DFT results

formula, case, method, remark, result
dissociation of adsorbed Zn(C2H5)F into adsorbed Zn(C2H5) and F on Ir(111), -, RPBE//rev-vdW-DF2, this method puts whole depositions too far uphill, "surface reaction energy ΔE, each adsorbate in its own cell 0.05 eV"
"C2H6* -> C2H5* + H* on δ-Ni2Si(100) with Ni termination, in the b < a < c setting", -, RPBE//rev-vdW-DF2, not checked against measurements, "surface reaction energy ΔE, each adsorbate in its own cell 0.56 eV"
amorphous HfO2 with 6.7 OH/nm², "reaction OH* + BuCCH → C6H9* + H2O (BuCCH = 1-hexyne), 1.19 nm² cell", ωB97M-V//r²SCAN+rVV10, not checked against measurements; one patch of a glass that a learned potential made, energy change of reaction from isolated reactants to adsorbed products -0.43 eV; ΔE_rxn (separated reactants → separated products) 0.50 eV; desorption energy E_des of the gas-phase product 0.93 eV
"stepped silicon (001)-(2×1) surface, rebonded SB edge structure, all other surface sites capped by H", "reaction CH3* + H* → CH4(g) (recombinative desorption) at two neighbouring rebonded atoms at a step's foot (Si-CH3 and Si-H), 4.73 nm² cell", RPBE//r²SCAN+rVV10, "not checked against measurements; a state with two lone dangling bonds may have a lower, spin-polarized form", "net reaction energy to the desorbed, separated products 1.72 eV; reaction energy, final state = products on the surface before desorption 1.80 eV; desorption energy E_des (gaseous product) -0.08 eV"
anatase TiO2(001) with a terminal hydroxyl coverage of 4.7 OH/nm², "reaction O-H* + Ti(NMe2)4 → O-Ti(NMe2)3* + HNMe2 (first ligand exchange), 1.28 nm² cell", rev-vdW-DF2//r²SCAN+rVV10, not checked against measurements, "ΔE_rxn from the separated reactants to the separated products -1.20 eV; reaction energy from separated reactants to separated products, best site found -1.48 eV; reaction energy ΔE, separated reactants → adsorbed products (before desorption) -1.78 eV; desorption energy E_des (gaseous product) 0.57 eV"
SiHCl2(ads) → SiHCl(ads) + Cl(ads) on Si-terminated NbSi2(10-12), -, optB88-vdW//rev-vdW-DF2, not checked against measurements, "surface reaction energy ΔE, each adsorbate in its own cell -0.52 eV"
CH3C(CH2)N(ads) → CH3C(CH)N(ads) + H(ads) on Si-terminated Mo3Si(110), -, optB88-vdW//rev-vdW-DF2, not checked against measurements, "surface reaction energy ΔE, each adsorbate in its own cell 0.18 eV"
AlClI(ads) → AlCl(ads) + I(ads) on Al-terminated Al3Ti(110), -, RPBE//rev-vdW-DF2, this method puts whole depositions too far uphill, "surface reaction energy ΔE, each adsorbate in its own cell 0.16 eV"
"reaction CH3NH(a) → CH2NH(a) + H(a) on PtSi(011), Si termination, b < a < c axis convention", -, optB88-vdW//rev-vdW-DF2, not checked against measurements, "surface reaction energy ΔE, each adsorbate in its own cell 0.09 eV"
elementary step SiHN(CH3)2* → N(CH3)2* + SiH* on NiSi(111) with mixed Ni/Si termination, -, rev-vdW-DF2, not checked against measurements, "surface reaction energy ΔE, each adsorbate in its own cell -0.39 eV"
CH2C(O)CHC(CH2)O* + O* → CH2C(O)CHC(CH)O* + OH* step on the (211) surface of Rh, -, optB88-vdW//rev-vdW-DF2, not checked against measurements, "surface reaction energy ΔE, each adsorbate in its own cell -0.11 eV"
CH2C(CH)CH2(ads) → CH2C(C)CH2(ads) + H(ads) on Al-terminated RuAl(100), -, optB88-vdW//rev-vdW-DF2, not checked against measurements, "surface reaction energy ΔE, each adsorbate in its own cell 0.44 eV"